- tetragonal (P42/nmc) ZrO2 with Ta on 12.5% of the cation sites and compensating vacancies on 3.12% of the cation sites, stress-free, one quasi-random Zr27Ta4O64 cell: r2SCAN+rVV10 (remark: this method missed its lab check; the tetragonal cell is distorted, and is tetragonal only on average) εr^S (static, mean) 44.5, minimum principal value of the static relative permittivity tensor at fixed strain 22.4, ε2^S (static, ε1^S ≤ ε2^S ≤ ε3^S, principal values) 50.4, largest eigenvalue of the static dielectric tensor at fixed strain 60.7
- P42/nmc HfO₂ containing 6.25 cation% La, 3.12 cation% Ce and compensating vacancies on 1.56% of O sites, stress-free, one quasi-random Hf29La2CeO63 cell: DFT (LDA) (remark: the same calculation in r2SCAN+rVV10 missed its lab check; the tetragonal cell is distorted, and is tetragonal only on average) εr^S (static, mean) 27.4, minimum principal value of the static relative permittivity tensor at fixed strain 24.5, ε2^S (static, ε1^S ≤ ε2^S ≤ ε3^S, principal values) 27.2, largest eigenvalue of the static dielectric tensor at fixed strain 30.6
- monoclinic HfO₂, space group P21/c, doped with aluminum (12.5% of cation sites) and containing 3.12% compensating oxygen vacancies, clamped to the polar phase's (111) plane at 0% biaxial strain, in its own lowest orientation, one quasi-random Hf28Al4O62 cell: DFT (LDA) (remark: not checked against measurements) εr^S (static, mean) 20.5, out-of-plane static dielectric constant at constant strain, long axis about 55° and twofold axis about 55° off the film normal, the normal lying in its acute angle 17.7, orientationally averaged ε∞ 4.74, minimum principal value of the static relative permittivity tensor at fixed strain 14.9, ε2^S (static, ε1^S ≤ ε2^S ≤ ε3^S, principal values) 19.2, largest eigenvalue of the static dielectric tensor at fixed strain 27.5
- monoclinic (P21/c) Hf0.5Zr0.5O2 with Er on 6.25% of the cation sites and compensating vacancies on 1.56% of the O sites, clamped to the polar phase's (001) plane at 0% biaxial strain, in its own lowest orientation, one quasi-random Hf15Zr15Er2O63 cell: r2SCAN+rVV10 (remark: not checked against measurements) εr^S (static, mean) 18.0, out-of-plane static dielectric constant (constant strain, long axis parallel to the film normal, twofold axis perpendicular to it) 15.5, orientationally averaged ε∞ 4.68, minimum principal value of the static relative permittivity tensor at fixed strain 15.2, ε2^S (static, ε1^S ≤ ε2^S ≤ ε3^S, principal values) 19.2, largest eigenvalue of the static dielectric tensor at fixed strain 19.7
- polar o-phase (Pca21) HfO₂ containing uncompensated O vacancies at a site concentration of 3.12%, (111) film at +2% biaxial strain, Hf32O62 cell: r2SCAN+rVV10 (remark: not checked against measurements) εr^S (static, mean) 23.3, film k value (static, out-of-plane, fixed strain) 21.6, orientationally averaged ε∞ 5.07, κ along the long axis a (static, fixed strain) 20.3, κ along b (static, fixed strain) 25.3, static dielectric tensor component ε33 at fixed strain, with 3 along the polar axis c 24.3
- Hf₀.₅Zr₀.₅O₂ in the tetragonal P42/nmc structure with Al replacing 6.25% of the cations, charge-balanced by vacancies on 1.56% of the O sites, clamped to the polar phase's (001) plane at -2% biaxial strain, in its own lowest orientation, one quasi-random Hf15Zr15Al2O63 cell: DFT (PBEsol) (remark: the same calculation in r2SCAN+rVV10 missed its lab check; functionals disagree widely) εr^S (static, mean) 40.7, clamped static out-of-plane κ for a fourfold axis lying in the film plane 54.9, minimum principal value of the static relative permittivity tensor at fixed strain 19.8, ε2^S (static, ε1^S ≤ ε2^S ≤ ε3^S, principal values) 47.0, largest eigenvalue of the static dielectric tensor at fixed strain 55.2
- Ca-doped rutile TiO₂ with 1 Ca replacing Ti and 1 O vacancy per 8 formula units, lowest arrangement found, stress-free, space group Cm, the ideal rutile cell's axes a ≤ b, single domain at 0 K and fixed strain: DFT (PBEsol) (remark: the same calculation in r2SCAN+rVV10 missed its lab check; undoped rutile TiO2 comes out much too soft) average static dielectric constant 30.6, εa(0) 30.4, total (electronic + ionic) dielectric constant along b 30.4, static permittivity εc 30.8
- tetragonal (P42/nmc) Hf₀.₅Zr₀.₅O₂ doped with 6.25 at.% Si (cation basis), clamped to the polar phase's (111) plane at +1% biaxial strain, in its own lowest orientation, one quasi-random Hf15Zr15Si2O64 cell: r2SCAN+rVV10 (remark: this method missed its lab check; the tetragonal cell is distorted, and is tetragonal only on average) εr^S (static, mean) 31.4, static κ normal to the film at fixed strain, fourfold axis about 55° off the film normal 35.2, minimum principal value of the static relative permittivity tensor at fixed strain 22.1, ε2^S (static, ε1^S ≤ ε2^S ≤ ε3^S, principal values) 33.7, largest eigenvalue of the static dielectric tensor at fixed strain 38.3
- tetragonal (P42/nmc) ZrO2 with Sc on 6.25% of the cation sites and Nb on 6.25% of the cation sites, stress-free, one quasi-random Zr28Sc2Nb2O64 cell: DFT (r2SCAN) (remark: the same calculation in r2SCAN+rVV10 missed its lab check) εr^S (static, mean) 59.7, minimum principal value of the static relative permittivity tensor at fixed strain 18.5, ε2^S (static, ε1^S ≤ ε2^S ≤ ε3^S, principal values) 79.1, largest eigenvalue of the static dielectric tensor at fixed strain 81.4
- tetragonal ZrO₂ (P42/nmc), clamped to the polar phase's (111) plane at +3% biaxial strain, in its own lowest orientation: DFT (LDA) (remark: the same calculation in r2SCAN+rVV10 missed its lab check; functionals disagree widely) εr^S (static, mean) 72.7, static κ normal to the film at fixed strain, fourfold axis about 55° off the film normal 27.1, minimum principal value of the static relative permittivity tensor at fixed strain 18.5, ε2^S (static, ε1^S ≤ ε2^S ≤ ε3^S, principal values) 35.4, largest eigenvalue of the static dielectric tensor at fixed strain 164.2
- monoclinic Hf₀.₅Zr₀.₅O₂, space group P21/c, doped with strontium (3.12% of cation sites) and containing 1.56% compensating oxygen vacancies, clamped to the polar phase's (111) plane at +3% biaxial strain, in its own lowest orientation, one quasi-random Zr16Hf15SrO63 cell: DFT (PBEsol) (remark: not checked against measurements) εr^S (static, mean) 20.9, static permittivity normal to the film at fixed strain, with its long axis at about 55° to the film's normal, its twofold axis at about 55° to the film's normal and the normal within its obtuse angle 21.3, orientationally averaged ε∞ 5.21, minimum principal value of the static relative permittivity tensor at fixed strain 17.1, ε2^S (static, ε1^S ≤ ε2^S ≤ ε3^S, principal values) 22.0, largest eigenvalue of the static dielectric tensor at fixed strain 23.6
- 8-formula-unit anatase TiO₂ cell containing 1 substitutional Y_Ti and 1 interstitial Li_i, lowest arrangement found, stress-free, space group P1, the ideal anatase cell's axes a ≤ b, single domain at 0 K and fixed strain: DFT (PBEsol) (remark: the same calculation in r2SCAN+rVV10 missed its lab check; functionals give different space groups; the cell is polar, so this may be a frozen ferroelectric's response) average static dielectric constant 46.0, εa(0) 38.5, total (electronic + ionic) dielectric constant along b 76.6, static permittivity εc 22.9
- rock-salt MgO supercell with 1 of its 16 Mg atoms replaced by Be, (001) film at +1% biaxial strain, space group Cm, pseudocubic axes a ≤ b, single domain at 0 K and fixed strain: r2SCAN+rVV10 with PBEsol's Born charges and ε∞ (remark: this method missed its lab check; r2SCAN+rVV10 misses the rise in permittivity seen in real (Be,Mg)O films) average static dielectric constant 10.1, out-of-plane ε(0) 9.11, εa(0) 10.6, total (electronic + ionic) dielectric constant along b 10.6, static permittivity εc 9.11
- tetragonal P42/nmc Hf₀.₅Zr₀.₅O₂ with La and Nb substituting 12.5% and 12.5% of the cations, respectively, stress-free, one quasi-random Hf12Zr12La4Nb4O64 cell: r2SCAN+rVV10 (remark: this method missed its lab check; the tetragonal cell is distorted, and is tetragonal only on average) εr^S (static, mean) 38.9, minimum principal value of the static relative permittivity tensor at fixed strain 24.4, ε2^S (static, ε1^S ≤ ε2^S ≤ ε3^S, principal values) 42.5, largest eigenvalue of the static dielectric tensor at fixed strain 49.8
- TiO₂:La,H (rutile, 1 La_Ti + 1 H_i in 16 f.u.), lowest arrangement found, stress-free, space group P1, the ideal rutile cell's axes a ≤ b, single domain at 0 K and fixed strain: DFT (LDA) (remark: the same calculation in r2SCAN+rVV10 missed its lab check; the rutile cell is partly reconstructed; the rutile cell can't hold a distortion that may lower it; the cell is polar, so this may be a frozen ferroelectric's response; undoped rutile TiO2 comes out much too soft) average static dielectric constant 161, εa(0) 124, total (electronic + ionic) dielectric constant along b 154, static permittivity εc 206
- anatase phase of TiO₂, (101) film at -2% biaxial strain, space group C2/m, the ideal anatase cell's axes, single domain at 0 K and fixed strain: r2SCAN+rVV10 with PBEsol's Born charges and ε∞ (remark: this method missed its lab check) average static dielectric constant 43.7, out-of-plane ε(0) 63.2, εa(0) 63.2, total (electronic + ionic) dielectric constant along b 41.9, static permittivity εc 26.1